| Crystal | Space group | Case | Functional | Remark | ¹⁷⁷Hf HFC principal value A$_{ii}$ (lowest in magnitude) [MHz] | Intermediate-magnitude principal value of the ¹⁷⁷Hf hyperfine tensor [MHz] | ¹⁷⁷Hf principal hyperfine coupling constant (largest in magnitude) [MHz] |
|---|---|---|---|---|---|---|---|
| monoclinic HfO2 | P21/c | F on O's site next to N on O's site, charge -1, spin 1/2, on the O site with 4 Hf at a mean 2.20 Å and the O site with 3 Hf at a mean 2.08 Å, about C1 symmetry, nucleus: Hf with 6 O at 2.07 to 2.28 Å and 1 F at 2.17 Å, with the most spin | DFT-HSE06 | hardly checked against measurements for such a metal; the orbital term is left out, and may be large; the isotropic part lacks core polarization | 2.40 | -16.4 | -23.7 |
| zircon-type HfSiO$_4$ | - | Vac$_{Si}$ center, charge -2, spin 1, about C2 symmetry, nucleus: Hf with 8 O at 2.05 to 2.27 Å, 2.05 Å from the atom with the most spin, mean of 2 alike | DFT-HSE06 | this charge is never the stable one; the isotropic part lacks core polarization | -1.52 | -5.49 | -5.64 |